Simulation summary

At the rev-vdW-DF2 level, the step in which adsorbed CH2CHCHCH2O and adsorbed O react to give adsorbed CH2CHCCH2O and adsorbed OH on Ru(10-11) (remark: not checked against measurements) shows a Δ_rE for separately adsorbed species of 0.12 eV.

At the RPBE//r2SCAN+rVV10 level, the reaction MoF6 → MoF5* + F* (dissociative adsorption) on Mo(110) clean surface (1.12 nm² cell) (remark: not checked against measurements; a structure isn't fully relaxed; other bonds change too) shows a reaction energy relative to the separated reactants of -3.31 eV.